{"formula": "YNbSe4", "sg": "P2/m, No. 10", "xc": "r2SCAN", "calculated bandgap [eV]": 0.00}
{"formula": "K3GaP2", "sg": "C2/c", "xc": "HSE06@PBE", "calculated bandgap [eV]": 1.88}
{"formula": "EuGe2-type CaSi2", "sg": "P-3m1", "case": "(11-20) surface, 3.9 Å film", "xc": "PBEsol", "calculated bandgap [eV]": 0.00, "experiment": "bulk CaSi2 (Cc type, tetragonal): band gap = 0 eV (a metal, no gap)"}
{"formula": "Al6As5P", "sg": "Cm", "xc": "PBE", "calculated bandgap [eV]": 1.49}
{"formula": "LiAg", "sg": "I41/amd", "xc": "PBEsol+D3", "calculated bandgap [eV]": 0.00}
{"formula": "Na2LiF3", "sg": "P-3m1, No. 164", "case": "(10-10) surface plane, t_film = 11.0 Å", "xc": "HSE06@PBE", "calculated bandgap [eV]": 7.19}
{"formula": "Sr2Pb2As3Cl3", "sg": "Cm, No. 8", "xc": "PBE", "remark": "doubtful: the gap is so narrow that the bands may be crossed or inverted", "calculated bandgap [eV]": 0.02}
{"formula": "wurtzite ZnSe", "sg": "P63mc, No. 186", "xc": "PBEsol", "calculated bandgap [eV]": 1.30, "experiment": "band gap = 2.8 eV (wurtzite)"}
{"formula": "Pt4S4Te3Se", "case": "2D sheet", "xc": "HSE06@PBE", "calculated bandgap [eV]": 1.59}
{"formula": "In2GaAlAs4", "sg": "Cm, No. 8", "xc": "HSE06@PBE", "calculated bandgap [eV]": 0.94}
{"formula": "La2TaNbO8", "sg": "P2, No. 3", "xc": "HSE06", "calculated bandgap [eV]": 5.01}
{"formula": "ordered CoGe0.5Si0.5", "sg": "P21, No. 4", "case": "(001) surface plane, t_film = 9.0 Å", "xc": "PBEsol", "calculated bandgap [eV]": 0.00}